crystal, space group, system, functional, remark, result
(110)-oriented CoRhMgSi surface, "F-43m, No. 216", 6.2 Å slab, DFT-LDA, -, density of states within about 0.2 eV of the Fermi energy 0.704 states/eV per atom
(001)-oriented Sn2IrEu surface, "Cmcm, No. 63", 7.5 Å slab, HISS, -, density of states within about 0.2 eV of the Fermi energy 0.397 states/eV per atom; spin polarization ratio near the Fermi energy 7.04 %; highest spin moment of any atom 6.951 μB
(010)-oriented PtLaMg2 surface, "Cmcm, No. 63", 5.2 Å slab, HSE06 hybrid DFT, doubtful, density of states within about 0.2 eV of the Fermi energy 0.581 states/eV per atom
RuNiCuAl2, I4mm, -, DFT (PBEsol), -, density of states within about 0.2 eV of the Fermi energy 0.443 states/eV per atom; Hill shear modulus 92.38 GPa; VRH Young's modulus 237.6 GPa; elastic constant C11 266.9 GPa; elastic constant C12 145.7 GPa; elastic constant C13 143.9 GPa
SnPd2Y, -, "slab model of the (110) surface, approximately 7 Å thick, with Rh on the outermost Pd sites", HSE06 hybrid DFT, -, density of states within about 0.2 eV of the Fermi energy 0.571 states/eV per atom
Ru2Ti3, "P4/mmm, No. 123", -, HSE06 hybrid DFT, -, density of states within about 0.2 eV of the Fermi energy 0.388 states/eV per atom
(10-10)-oriented Sn2Ga3CoSc3 surface, "P-62m, No. 189", 18.0 Å slab, r2SCAN meta-GGA, -, density of states within about 0.2 eV of the Fermi energy 0.329 states/eV per atom
La2Pd2Sn, P4/mbm, "(100) surface, 3.9 Å film", r2SCAN+SOC, doubtful, density of states within about 0.2 eV of the Fermi energy 0.910 states/eV per atom